{"compound": "AlMgPd₂", "space_group": "P4/mmm", "method": "PBEsol", "remark": "doubtful: the cell and its end members may not have kept one structure", "enthalpy of mixing ΔH_mix from the Pm3̄m end members PdAl and PdMg [meV/atom]": -22.74}